Simulation summary

BeO(10-10) on top of PdSe(100) by r²SCAN+rVV10 => work of separation 0.46 J/m², shortest distance across 2.25 Å, interface dipole -0.71 eV
interface between crystalline W3Os and a-ZrO2 by r²SCAN with HSE06 band edges (remark: a learned potential made the glass; doubtful) => hole barrier 3.67 eV
2D heterostructure WTeSe/MoSe2 by r²SCAN+rVV10 with HSE06 band edges => electron barrier from the lower sheet into the upper -0.099 eV
amorphous Lu2Zn2O5 on Si by r²SCAN with hybrid band edges (remark: a learned potential made the glass; this method failed its lab check) => electron barrier 0.753 eV, hole barrier 2.529 eV
WSi2(101) on top of Bi2Se3(0001) by r²SCAN+rVV10 => shortest distance across 2.27 Å, interface dipole 0.19 eV
chlorine in an interstitial site at the Si(001)/C49-TiSi2(010) interface, 0.84×10¹⁴ atoms/cm² by r2SCAN (remark: another sort of site lies lower; an idealized interface; this method failed its lab check) => shift of the electron barrier (doped less clean) 0.14 eV
Zr3Ni on amorphous HfO2 by r2SCAN (remark: a learned potential made the glass) => work function of the parted electrode 3.367 eV, unrelaxed work of separation 3.439 J/m²
WS2(0001) on top of BaPdS2(110) by r²SCAN+rVV10 => work of separation 0.37 J/m², shortest distance across 3.32 Å, interface dipole 0.64 eV
Pd3B(110) on top of NaBr(100) by r²SCAN+rVV10 => shortest distance across 2.59 Å, interface dipole 1.36 eV
W on CdS(000-1) by r²SCAN with HSE06 band edges (remark: this method failed a lab check: a barrier's change between two contacts on one III–V crystal; this method failed a lab check: a barrier's change between two nitrides or other such compounds on Si or Ge) => electron barrier 0.57 eV, hole barrier 1.59 eV
Pt(111) bonded to HfO2(110) (polar orthorhombic hafnia type) by r²SCAN+rVV10 with HSE06 band edges => electron barrier 3.49 eV; vs observed: Pt on HfO2: Schottky barrier for electrons = 3.3 eV (film, from band gap minus valence band offset, XPS)
Nb(110) on top of YGe3(010) by r²SCAN+rVV10 => work of separation 4.83 J/m², shortest distance across 2.67 Å, contact potential -0.51 eV